NiCu3Al4 in Pmmm, #47 (+3.6% uniaxial strain along [100]) was studied in PW91 (remark: doubtful: the k-mesh, or the interpolation on it, may be too coarse), where its density of states within about 0.2 eV of the Fermi level equals 0.216 states/eV per atom.

RuRh in R-3m, #166 (-1.5% biaxial strain in the (11-20) plane) was studied in PBEsol (remark: doubtful: the average over energy may be far from the value at the Fermi level itself, and can even change the other way), where its density of states within about 0.2 eV of the Fermi level equals 1.012 states/eV per atom.

NbAl in Cmmm, #65 was studied in WC, where its density of states within about 0.2 eV of the Fermi level equals 0.463 states/eV per atom.

Within PBE+SOC, Hf3Zr in Pmm2 is found to have a density of states within about 0.2 eV of the Fermi level of 0.822 states/eV per atom and a mean Fermi velocity of 3.208 10⁵ m/s.

TiPtSi4 in Amm2, #38 was studied in rSCAN, where its density of states within about 0.2 eV of the Fermi level equals 0.470 states/eV per atom.

ordered Hf0.25Zr0.75N in R-3m, #166 (-1.5% uniaxial strain along [0001]) was studied in PBEsol, where its density of states within about 0.2 eV of the Fermi level equals 0.300 states/eV per atom and its uniaxial stress, positive in tension equals -5.052 GPa.

Within r2SCAN, ordered Hf0.25Ti0.75Si in Pmmm, #47 (at 7.5 GPa) is found to have a density of states within about 0.2 eV of the Fermi level of 0.454 states/eV per atom.

Within r2SCAN, Pd4ZnPb in P-6m2, #187 (on the lattice of Ni4ZnPb) is found to have a density of states within about 0.2 eV of the Fermi level of 0.306 states/eV per atom.

Ba2PdHgO4 in P4/mmm, #123 was studied in LDA (remark: doubtful), where its density of states within about 0.2 eV of the Fermi level equals 0.253 states/eV per atom.

Within SCAN, NiPdSi in F-43m, #216 (on the lattice of PtPdSi) is found to have a density of states within about 0.2 eV of the Fermi level of 0.555 states/eV per atom, a mean Fermi velocity of 5.469 10⁵ m/s, a spin polarisation near the Fermi level of 15.60 % and a largest spin moment on one atom of 0.225 μB.

HfSi4Ge5 in I-4m2, #119 was studied in r2SCAN, where its density of states within about 0.2 eV of the Fermi level equals 0.158 states/eV per atom.

Within AM05, TiMoN2 in P63/mmc, #194 is found to have a density of states within about 0.2 eV of the Fermi level of 0.594 states/eV per atom.

Zr2Rh4AlPb in R-3m, #166 was studied in r2SCAN, where its density of states within about 0.2 eV of the Fermi level equals 0.570 states/eV per atom.

Within PBEsol, HfWO4 in P4/mmm (+1.5% uniaxial strain along [001]) is found to have a density of states within about 0.2 eV of the Fermi level of 0.778 states/eV per atom, an energy relative to the unstrained cell of 3.504 meV/atom and a uniaxial stress, positive in tension of 7.173 GPa.

Within LDA, TiMoGe in R3m, #160 is found to have a density of states within about 0.2 eV of the Fermi level of 0.980 states/eV per atom and a mean Fermi velocity of 2.932 10⁵ m/s.

Within r²SCAN+rVV10, GeSiCSn in P3m1, #156 is found to have a density of states within about 0.2 eV of the Fermi level of 0.167 states/eV per atom.